Simulation summary

[r²SCAN] TaIr7 [P-6m2]: density = 21.77 g/cm³, energy above competing phases = 64 meV/atom, cohesive energy = 7.54 eV/atom, states at Fermi level = 0.90 per eV per atom
[r²SCAN] Hf4Zr12C15 [Im-3m]: formation energy = -1.01 eV per atom
[r2SCAN+U+rVV10] HgCo3Si4O11Cl2 [Cm] (remark: the magnetic order is undecided): magnetic moment = 0.43 μB per atom
[r2SCAN+U] SnFe8Cs8Si15O48 [P1]: largest atomic moment = 3.84 μB, magnetisation = 0.00 T, lead of parallel spins over the best other order = -4 meV per magnetic atom
[r²SCAN] YPt4Al [I4/mmm]: bulk modulus = 188 GPa
[LDA] Ag2Ba [P6/mmm]: formation energy = -0.24 eV per atom
[r²SCAN] Cs2Zr9Ru12Al5As2 [P-4m2]: magnetic moment = 0.00 μB per atom
[PET-MAD, on structures that it relaxed and DFT didn't] CoNi2Bi2S2 [I212121], (101) surface (remark: on the second side of (101), next to Co): barrier to splitting gaseous H2 by a learned potential, which relaxed the structures = 0.60 eV, barrier to splitting adsorbed H2 by a learned potential, which relaxed the structures = 1.02 eV, transition-state energy for splitting H2 by a learned potential, which relaxed the structures = 0.60 eV
[r²SCAN] Sc3Hf3Hg2PbB8N [P31m]: density = 9.51 g/cm³, energy above competing phases = 84 meV/atom, cohesive energy = 5.87 eV/atom, states at Fermi level = 0.22 per eV per atom
[r²SCAN] Rb2HgH4 [Cmcm], (110) surface: ionization energy = 3.97 eV
[HSE06+D3] GaTe [R3m]: calculated band gap = 0.63 eV; vs experiment: GaTe (layered, C2/m): band gap 1.8 eV (0 K)
[HSE] TiHf15O9N15 [R3]: calculated band gap = 2.60 eV
[r²SCAN] Pt3V [P6_3/mmc]: magnetisation with spins free to turn = 0.00 T, lead of the lowest order, collinear or not, over parallel spins = 20 meV per magnetic atom
[r²SCAN] Sc2Si2Te3Se3 [P1]: magnetic moment = 0.00 μB per atom
[r²SCAN] CuTmBaS3 [P2_1/m]: shear modulus = 34 GPa, Young's modulus = 86 GPa
[r²SCAN] Zr6O11(013) [Pmm2]: surface energy = 1.25 J/m²
[HSE06+D3] ZnSnS2 [Pnma], neutral S vacancy, S-rich: formation energy = 3.17 eV
[r²SCAN] Ta29AsN50 [Amm2], spin polarisation off: formation energy = -1.20 eV per atom
[r²SCAN] SnSrAs2 [P2_1/c]: magnetic moment = 0.00 μB per atom
[HSE] Mn7O8 [Fm-3m]: calculated least direct gap = 2.51 eV, density = 5.05 g/cm³, energy above competing phases = 70 meV/atom
[r2SCAN+rVV10] Zn3Tl2Se4 [P-4m2]: magnetic moment = 0.00 μB per atom
[r2SCAN, harmonic] RhTa3Ge2C [Fd-3m]: lowest optical phonon at Γ (negative if imaginary) by r2SCAN = 79 cm⁻¹, highest phonon at Γ without the LO shift by r2SCAN = 680 cm⁻¹, lowest phonon among the waves that double the cell (negative if imaginary) by r2SCAN = 57 cm⁻¹, most imaginary phonon (negative, or 0 if there is none) by r2SCAN = 0 cm⁻¹, top of the phonon spectrum by r2SCAN = 680 cm⁻¹, mean phonon frequency by r2SCAN = 221 cm⁻¹
[r2SCAN+rVV10] In2Ba3Te4 [P-3m1]: bulk modulus = 30 GPa
[r²SCAN] CdMgAgTlSe4(210) [P-42c]: surface energy = 0.43 J/m²